Simulation summary

Mo-Al compound Mo<sub>3</sub>Al (Pm-3n, cubic), Ca impurity, rich limits set by the pure elements or spontaneous vacancies, ignoring other compounds; RPBE on r2SCAN geometries (remark: the same calculation in r2SCAN missed its lab check; this route is in doubt); equilibrium activation energy of diffusion by Mo vacancies, from its most stable site (Mo-rich): 5.54 eV; equilibrium activation energy of diffusion by Mo vacancies, from its most stable site (Al-rich): 5.23 eV